Crystal; Case; Method; Result
[SiO₂(OH)₂]²⁻(aq); tetrahedral, singlet; B3LYP-D4/C-PCM with no outer waters; "distance from the most positive H to its bonded O atom 0.967 angstrom; E_ZPE 88.7 kJ/mol; coordination number of silicon 4"
water-solvated [RuOF₄(H₂O)] complex; octahedral, triplet; B3LYP-D4/C-PCM with no outer waters; "distance from the most positive H to its bonded O atom 0.974 angstrom; E_ZPE 96.5 kJ/mol; coordination number of ruthenium 6"
[Ni(NH₃)₃(H₂O)₃]2+ (solvent: water); octahedral, triplet; B3LYP-D4/C-PCM with no outer waters; "distance from the most positive H to its bonded O atom 0.971 angstrom; E_ZPE 493.9 kJ/mol; coordination number of nickel 6"
water-solvated [Ba(C₂H₆O₇P₂)(H₂O)₆] complex; "distorted capped square antiprismatic, singlet, ligand bound by 1 alcohol OH and 2 phosphoryl O, protonated at coordinated alcohol O and phosphoryl O ×2; ligand, in any protonation state: 1-hydroxyethane-1,1-diphosphonate"; B3LYP-D4/C-PCM with no outer waters; "distance from the most positive H to its bonded O atom 0.972 angstrom; E_ZPE 647.8 kJ/mol; coordination number of barium 9"
aqueous species MoOF₃(OH)(H₂O)⁻; distorted octahedral, doublet; B3LYP-D4/C-PCM with no outer waters; "distance from the most positive H to its bonded O atom 0.971 angstrom; E_ZPE 120.9 kJ/mol; coordination number of molybdenum 6"
[MoCl₂(OH)₄]²⁻(aq); octahedral, triplet; B3LYP-D4/C-PCM with no outer waters; "distance from the most positive H to its bonded O atom 0.970 angstrom; E_ZPE 139.1 kJ/mol; coordination number of molybdenum 6"
[Co(NH₃)₅(OH)]2+ (solvent: water); octahedral, singlet; B3LYP-D4/C-PCM with no outer waters; "distance from the most positive H to its bonded O atom 0.968 angstrom; E_ZPE 556.5 kJ/mol; coordination number of cobalt 6"
aqueous [Ca(SO4)(H2O)5]; "distorted pentagonal bipyramidal, singlet, ligand bound by 2 sulfuryl O; ligand, in any protonation state: sulfate"; B3LYP-D4/C-PCM with no outer waters; "distance from the most positive H to its bonded O atom 0.970 angstrom; E_ZPE 353.6 kJ/mol; coordination number of calcium 7"
[Ni(C₃H₅O₃)(H₂O)₄]⁺(aq); "octahedral, triplet, ligand bound by 1 alcohol OH and 1 carboxyl O, protonated at coordinated alcohol O; ligand, in any protonation state: L-lactate"; B3LYP-D4/C-PCM with no outer waters; "distance from the most positive H to its bonded O atom 0.971 angstrom; E_ZPE 480.7 kJ/mol; coordination number of nickel 6"
aqueous C₆H₆NO₂⁺ ion; "singlet, protonated at carboxyl O and ring N; ligand, in any protonation state: picolinate"; B3LYP-D4/C-PCM with no outer waters; "distance from the most positive H to its bonded O atom 0.978 angstrom; E_ZPE 306.9 kJ/mol"
aqueous [In(HP2O7)(OH)(H2O)3]⁻; "octahedral, singlet, ligand bound by 2 phosphoryl O, protonated at phosphoryl O; ligand, in any protonation state: pyrophosphate"; B3LYP-D4/C-PCM with no outer waters; "distance from the most positive H to its bonded O atom 0.973 angstrom; E_ZPE 337.9 kJ/mol; coordination number of indium 6"
aqueous [Fe(C₂H₈NO)₂(OH)₂(H₂O)₂]³⁺ ion; "octahedral, sextet, ligand bound by 2 alcohol OH, protonated at amine N ×2 and coordinated alcohol O ×2; ligand, in any protonation state: ethanolamine"; B3LYP-D4/C-PCM with no outer waters; "distance from the most positive H to its bonded O atom 0.972 angstrom; E_ZPE 796.7 kJ/mol; coordination number of iron 6"
water-solvated [Sb(C₆H₄O₂)(OH)(H₂O)] complex; "seesaw, singlet, ligand bound by 2 phenolic O; ligand, in any protonation state: catecholate"; B3LYP-D4/C-PCM with no outer waters; "distance from the most positive H to its bonded O atom 0.972 angstrom; E_ZPE 324.4 kJ/mol; coordination number of antimony 4"
aqueous species Ti(C₄H₃O₆)(OH)₂(H₂O)⁻; "distorted octahedral, singlet, ligand bound by 1 alcohol O and 2 carboxyl O, protonated at alcohol O; ligand, in any protonation state: L-tartrate"; B3LYP-D4/C-PCM with no outer waters; "distance from the most positive H to its bonded O atom 0.971 angstrom; E_ZPE 341.7 kJ/mol; coordination number of titanium 6"
aqueous [Ba(H2O)9]²⁺; capped square antiprismatic, singlet; B3LYP-D4/C-PCM with no outer waters; "distance from the most positive H to its bonded O atom 0.970 angstrom; E_ZPE 541.3 kJ/mol; harmonic Ba–ligand symmetric stretching frequency 204 1/cm; coordination number of barium 9"
water-solvated [Hf(SO₃)(OH)₂(H₂O)₃] complex; "pentagonal bipyramidal, singlet, ligand bound by 2 O; ligand, in any protonation state: sulfite"; B3LYP-D4/C-PCM with no outer waters; "distance from the most positive H to its bonded O atom 0.971 angstrom; E_ZPE 288.7 kJ/mol; coordination number of hafnium 7"